crystal & space group & system & theory & remark & germanium-73 hyperfine tensor eigenvalue closest to zero [MHz] & intermediate-magnitude principal value of the ⁷³Ge hyperfine tensor [MHz] & germanium-73 hyperfine interaction along the principal axis of strongest coupling [MHz] \\
\hline
zinc-blende SiGe & F-43m & Si$_\text{i}$ defect, an ordered alloy, charge -1, spin 1/2, about C1 symmetry, nucleus: Ge with 2 Ge at 2.39 to 2.59 Å and 2 Si at 2.53 to 2.55 Å, part of the defect and with the most spin & hybrid DFT (HSE06) & the state is in doubt; probably depends on the cell's size; the isotropic part lacks core polarization & 9.16 & 9.36 & -16.4 \\